Simulation summary

Task: estimate the optB88-vdW//rev-vdW-DF2 result for the surface step Hacac(a) → acac(a) + H(a) on a RuAl(110) slab terminated by both Al and Ru (Hacac: acetylacetone (enol), acac: acetylacetonate) (remark: not checked against measurements).
Answer: reaction energy (each species adsorbed separately) -0.79 eV

Q: What does r²SCAN give for a Ga atom (bonded to 4 O; 3.59 Å from the defect) at interstitial H (charge -1; as H on metal; nearest metals Zn at 1.7 Å, Ga at 1.7 Å, Zn at 2.5 Å, Ga at 2.9 Å and Ga at 3.1 Å) in amorphous Ga-Zn oxide (Ga:Zn = 5:1) (remark: such values missed their lab check; a learned potential made the glass; usually not the lowest form at this charge)?
A: The quadrupole coupling C_Q of ⁷¹Ga is 19.6 MHz and the field-gradient asymmetry η is 0.63.

Q: What does r²SCAN+rVV10//rev-vdW-DF2 give for Al(CH3)3 adsorbed on Al/Cu-terminated θ-CuAl2 (101) slab (remark: the same calculation in rev-vdW-DF2 missed its lab check; some starts fell apart, so it may be short-lived)?
A: The adsorption energy (negative if bound) is -1.08 eV and the formation energy (against Al(s), CH4(g) and H2(g)) is 1.10 eV.

Task: estimate the ωB97M-V/SMD//B3LYP-D4 result for H2O, assisted by NH3, cleaving the Si-Si bond of Si(OH)F-Si in water on an edge of a ten-atom silicon cluster capped with H modelling a (100) surface (explicit solvation by 3 further H2O, 1 mol dm⁻³ etchant, by an associative mechanism) (remark: this method missed its lab check).
Answer: gas-phase electronic part of the Gibbs energy barrier at 25 °C -38.4 kJ/mol, continuum solvation part of the Gibbs energy barrier at 25 °C 17.7 kJ/mol, zero-point part of the Gibbs energy barrier at 25 °C 3.2 kJ/mol, thermal enthalpy part of the Gibbs energy barrier at 25 °C -2.1 kJ/mol and entropic (-TΔS) part of the Gibbs energy barrier at 25 °C 62.1 kJ/mol

Task: estimate the PBEsol at r²SCAN's lattice result for a nearest-neighbor Ti_{Hf}–H_{i} pair in polar orthorhombic hafnium oxide (Pca21) (charge +1, C1 symmetry, local vibrational mode: the 2nd highest of 3, a bend or wag of H across its bond to O).
Answer: harmonic wavenumber 970 cm-1

Task: estimate the r²SCAN result for C in fcc Ir: grain-boundary diffusion, Σ9 (114)[1-10] symmetric tilt (remark: this method missed its lab check).
Answer: activation energy including any defect formation (along [1-10]) 0.77 eV, activation energy including any defect formation (along [22-1]) 2.33 eV, activation energy in the easiest direction minus the bulk's -0.77 eV and activation energy in the easiest direction minus the bulk's, plus the segregation energy -2.60 eV

Q: What does HSE06 give for Li on Al's site next to Sc on Al's site in wurtzite AlN (P63mc) (charge +1, spin 3/2, about Cs symmetry, nucleus: N with 3 Al at 1.91 to 1.94 Å and 1 Li at 2.11 Å, with the most spin)?
A: The net p spin on the atom (in its PAW sphere) is 0.480 electrons.

Q: What does HSE06 give for a two-Si-coordinated N dangling bond with extra H near the interface of Si3N4 and the polar faces of GaN (interface 1 between GaN (Ga face, (0001)) and amorphous Si3N4, 2.7 Å into the Si3N4) (remark: one site in one model)?
A: The net spin moment (charge state 0) is 0.00 μB.

Q: What does r²SCAN+rVV10 give for an unsupported 12-cation-layer slab model of the (10-10) surface of α-Al2O3 (corundum, R-3c) (both surfaces with 2 × (2 F in place of one O) per 62 Å² cell each, indexed to a 4.8 Å × 4.8 Å × 13.0 Å cell) (remark: not checked against measurements)?
A: The magnitude of the difference between its faces' vacuum levels is 0.00 eV.

Q: What does r²SCAN give for the recoil ejection of Mo from the surface of pristine Mo(110) after an uptake of 10.7 H atoms nm⁻² (outward normal recoil of Mo (10 Mo-Mo, 3 Mo-H surface bonds, depth 1.06 Å below the top atom), cell area 0.84 nm², 0 K)?
A: The mean length of its Mo-Mo bonds to the surface (before the kick) is 2.88 Å, the mean length of its Mo-H bonds to the surface (before the kick) is 1.96 Å, the Bader charge of the kicked Mo (before the kick) is 0.35 e, the mean Bader charge of the H bonded to it (before the kick) is -0.42 e and the mean Bader charge of the Mo bonded to it (before the kick) is 0.16 e.

Q: What does transition-state theory with Eckart tunneling on PBE0-D3(BJ)//ωB97X-D3(BJ) give for the addition WOF4(g) + BCl3(g) → W(BCl2O)ClF4(g) (remark: not checked against measurements; may be far slower at low pressure)?
A: The log10 of the rate constant in cm³ molecule⁻¹ s⁻¹ (100 °C, high-pressure limit) is -22.1, the log10 of the rate constant in cm³ molecule⁻¹ s⁻¹ (200 °C, high-pressure limit) is -20.5, the log10 of the rate constant in cm³ molecule⁻¹ s⁻¹ (300 °C, high-pressure limit) is -19.4 and the log10 of the rate constant in cm³ molecule⁻¹ s⁻¹ (400 °C, high-pressure limit) is -18.6.

Task: estimate the HSE06 result for a nearest-neighbor Mg_{Ga}–Ga_{i} pair in β-gallium oxide (C2/m) (lowest formation energy configuration for each q) (remark: not checked against measurements).
Answer: relaxation volume (charge 0) 23.7 Å³, slope of the formation energy with tensile biaxial strain in the (001) plane (charge 0) -135 meV/% and slope of the formation energy with tensile strain under uniaxial stress along [100] (charge 0) -94 meV/%